Computed values

the praseodymium zinc titanium oxide Pr2ZnTiO6 [Fm-3m] was studied in GGA-PBEsol, where its cell volume per atom equals 11.6 Å3/atom.